Calculated properties

AgHf2BO6 (#2) by r2SCAN -> density 7.53 g/cm³, energy above competing phases 74 meV/atom, cohesive energy 6.76 eV/atom
ZnAl2O4 spinel (Fd-3m) by r2SCAN -> magnetic moment 0.00 μB per atom
TaIr12In3B2 (#224) by r2SCAN -> magnetic moment 0.00 μB per atom
Ga5Ge2Bi (#14) by r2SCAN -> magnetic moment 0.00 μB per atom
VCo3Pd2 (#12) by r2SCAN (remark: the magnetic order is undecided) -> magnetic moment 0.00 μB per atom
BaLaV2O6 (#123), j: 0.32, double counting: following, bands: r2scan, kelvin: 600 by r²SCAN+DMFT at 600 K with J = 0.32 eV, paramagnetic -> paramagnet's gap by DMFT 0.0 eV, paramagnet's largest lasting local moment along one axis by DMFT 0.72 μB, largest instantaneous local moment along one axis by DMFT 1.61 μB
Zr2Ti6CrMn6Fe9 (#166), (0001) slab by r2SCAN -> surface energy 2.37 J/m²
Na3LiCd2Bi2O (Immm) by r²SCAN+rVV10 -> volume 22.1 Å³ per atom
hexagonal MnSb by r2SCAN -> largest atomic moment 3.88 μB, magnetisation 1.00 T, size of the spin polarisation at Fermi level 4 %, lead of parallel spins over the best other order 80 meV per magnetic atom; vs experiment: ordered moment 3.3 μB (powder, for Mn, 293 K, form factor extrapolated to H = 0, neutron diffraction), saturation magnetisation 0.892 T (hexagonal)
Mn2Co4GeP (#123) by r2SCAN -> largest atomic moment 3.33 μB, magnetisation 1.43 T, size of the spin polarisation at Fermi level 100 %, lead of parallel spins over the best other order 203 meV per magnetic atom
Bi3InTe6 (P3m1), no spin by r²SCAN+rVV10 -> volume 35.6 Å³ per atom
Ni2SiTe4 (Pnma) by a learned potential, on a structure that the potential relaxed and DFT didn't -> volume by a learned potential, on a structure that it relaxed and DFT didn't 23.27 Å³ per atom, formation energy by a learned potential, on a structure that it relaxed and DFT didn't -0.118 eV per atom, energy above rivals by a learned potential, on a structure that it relaxed and DFT didn't 155 meV per atom
Ba3Ti4O9 (C2) by r²SCAN+U -> formation energy -3.14 eV per atom
tetragonal CsAuBr3 perovskite by AFQMC on cohesion (with the RPA's size correction) -> cohesive energy by AFQMC 2.71 eV per atom, share of the cohesive energy that comes from correlation 47 %
In2HfO5 (#2) by r2SCAN -> volume 12.4 Å³ per atom
La5Cr5O14 (#15) by r²SCAN+U -> bulk modulus 163 GPa
SrLa2CoO6 (#2) by r²SCAN+U -> volume 14.8 Å³ per atom
CrTiO4 (Cc) by r²SCAN+U -> density 4.54 g/cm³, states at Fermi level 0.087 per eV per atom
AgSn2Bi3 (Imm2) by r²SCAN+rVV10 -> magnetic moment 0.00 μB per atom
BeB2O4 (R-3) by PBEsol -> bulk modulus 258 GPa
Li2BeF4 (#227) by r2SCAN -> density 2.85 g/cm³, energy above competing phases 11 meV/atom, cohesive energy 4.82 eV/atom
Ni2Pd4Te (#139) by r2SCAN -> formation energy -0.09 eV per atom
La2FeTe4 (C2) by r²SCAN+rVV10 -> formation energy -1.24 eV per atom
Mn2Rh2H (Cmce), (110) surface by r2SCAN -> surface energy 1.86 J/m²
Nd2Pd3Sb4 (#193) by r²SCAN+rVV10 -> formation energy -0.78 eV per atom
BiSc2F3 (#38) by r²SCAN+rVV10 -> formation energy -3.04 eV per atom
SrMnFe3O7 (#5) by HSE06 -> largest atomic moment 4.01 μB, magnetisation 0.00 T, lead of parallel spins over the best other order -233 meV per magnetic atom
LaCo2AlO5 (#2) by r²SCAN+U -> volume 10.6 Å³ per atom
Ni3Fe2GeO8 (#166) by r²SCAN+U -> theoretical band gap 2.09 eV
Ca2TiF6 (#71) by r²SCAN+U (remark: the magnetic order is undecided) -> largest atomic moment 1.49 μB, magnetisation 0.20 T, lead of parallel spins over the best other order 0.0 meV per magnetic atom
TlCuFe2Se2S2 (#3) by r2SCAN -> largest atomic moment 3.21 μB, magnetisation 0.00 T, lead of parallel spins over the best other order -460 meV per magnetic atom
CaMgIn2O5 (#55) by r2SCAN -> formation energy -2.39 eV per atom